Computed values

r2SCAN gives LiNbMoO6 (No. 146) an ε_inf of 5.22, a minimum optical phonon frequency at q = 0 of 128 cm⁻¹, a highest Γ-point phonon frequency including LO–TO splitting of 959 cm⁻¹ and an average frequency of the IR-active modes of 176 cm⁻¹.
r2SCAN predicts that Li3RhAl2 (P4/mmm) has a magnetization M of 0.00 Bohr magnetons per atom.
r2SCAN gives ScZr2Te (No. 82) an average volume per atom of 23.0 Å3/atom.
r²SCAN+rVV10 predicts that NaAu2Bi (No. 191) has a theoretical density of 7.86 g cm⁻³, a formation energy with respect to competing phases of 354 meV/atom, an E_coh of 2.72 eV per atom and a DOS(EF) of 0.24 per eV per atom.
r²SCAN+rVV10, averaged at 300 K gives Sr3Sc2O5Cl2 (No. 139) an average hole effective mass of 1.82 m_0.
isotropic Eliashberg theory in r²SCAN predicts that BaTa2Nb2O6 (No. 123) has an isotropic Eliashberg Tc (r2SCAN) of 0.0 K.
r2SCAN gives Sr2RhGe (No. 129) an average volume per atom of 32.6 Å3/atom.
HSE06 gives NaLiV2O6 (No. 15) a calculated minimum direct band gap of 4.79 eV.
PBEsol gives Li3MgPt2Ge2 (No. 160) a ΔHf of -0.63 eV per atom.
r²SCAN+rVV10 predicts that KGaI2Br2 (No. 9) has a ΔHf of -1.15 eV per atom.
r2SCAN gives LiCa2Si3 (No. 69) a magnetization M of 0.00 Bohr magnetons per atom.
r2SCAN predicts that Li2MnN2 (No. 164) has a theoretical density of 3.89 g cm⁻³.
r2SCAN predicts that Be4PN2 (No. 227) (remark: the magnetic order is undecided) has a magnetization M of 0.05 Bohr magnetons per atom.
HSE06 gives Rb2NaScCl6 (No. 225) a calculated VBM–CBM gap of 5.54 eV.
Boltzmann equation in r²SCAN gives RbZnP (No. 194) (temperature: 300) a mean κ_lat at T = 300 K obtained by solving the phonon Boltzmann equation with r2SCAN force constants of 4.07 W/m-K.
rev-vdW-DF2 predicts that SnI2Cl6 (No. 87) has a calculated VBM–CBM gap of 0.50 eV.
a learned potential, which relaxed it where DFT didn't predicts that GeAs2Te2 (No. 12) has a V (MLIP-relaxed) of 28.40 Å3/atom, a formation energy after relaxation with a machine-learned potential only of 0.029 eV per atom and an energy relative to competing phases after MLIP-only relaxation of 64 meV/atom.
isotropic Eliashberg theory in r²SCAN gives La3Ga (No. 221) a Tc (isotropic Migdal–Eliashberg) of 16.1 K. Experiment gives it a superconducting temperature of 5.84 K (Cu3Au type).
r²SCAN+rVV10 predicts that BaCdSb2 (No. 139) has a flat-surface absorptance averaged over the solar spectrum of 55 %, a localised surface plasmon Q factor (−ε1/ε2) for 555 nm light of 0.00, a R at 555 nm of 28 %, a daylight transmittance at a film thickness of 10 nm of 46 % and a reflectance difference between polarizations at 555 nm of 13 points.
DD-r²SCANH predicts that Ca2TiO4 (Pbca) has a bandgap difference (lowest direct − fundamental, DD-r2SCANH) of 0.03 eV.
HSE06 gives orthorhombic barium metasilicate a calculated VBM–CBM gap of 6.38 eV.
r2SCAN predicts that SrHgCd (P63/mmc) has an average volume per atom of 28.9 Å3/atom.
r2SCAN predicts that RbCaIrH6 (No. 216) (remark: without LO-TO splitting) has an ω_max(Γ) of 2035 cm⁻¹.
r2SCAN predicts that Li2SrV2O7 (No. 139) has an electron density-of-states effective mass of 1.39 m_0, a lightest principal electron mass of 0.27 m_0, a splitting between the lowest and next conduction bands at the conduction band minimum of 0.03 eV, a hole density-of-states effective mass of 4.98 m_0, a hole effective mass in the lightest direction of 1.43 m_0 and an effective hole mass mh* along the direction of largest mass of 17.19 m_0.